DFT (r2SCAN) predicts that an In atom (neighbours O at 2.01, 2.11, 2.16, 2.17 and 2.22 Å; nearest metal Ga at 2.93 Å; 5.87 Å from the defect) at an O vacancy holding one H (charge 0; as H on metal; the missing O was bonded to 1 In, 1 Ga and 1 Zn; nearest metals Ga at 1.7 Å, Zn at 2.2 Å, In at 2.3 Å, Ga at 2.8 Å and Ga at 3.3 Å) in low-density a-InGaZnO4 model with ρ = 5.53 g·cm⁻³ (remark: a learned potential made the glass; it may ionize in a larger cell; this form is never the stable one in HSE06) has an atomic s spin population ρs in the PAW sphere of 0.007 electrons, an α minus β p-electron population in the atom's PAW sphere of 0.002 electrons and a local d spin magnetization in the PAW sphere of 0.001 electrons.